| Crystal | System | Functional | Remark | Product-state length of the newly formed O–Hf bond [Å] |
|---|---|---|---|---|
| amorphous HfO2 with 6.7 OH/nm² | reaction C3H7Cl2OSi* + H2O → C3H8Cl2OSi + OH* at a full inhibitor layer of trichloro(propyl)silane (bound by Si(nPr)Cl3 + H* → SiC3H7Cl2* + HCl; 2.5 per nm²), supercell area of 1.19 nm² | r2SCAN+rVV10 | one patch of a glass that a learned potential made | 2.00 |